Computed values

We ran DFT-r2SCAN on monoclinic NaBe₂Zn₂P₃ (space group No. 12) (remark: doubtful: it includes the strain energy of another functional's geometry) and found that its energy of mixing from NaBe4P3 and NaZn4P3 in the R-3m structure is 72.09 meV/atom.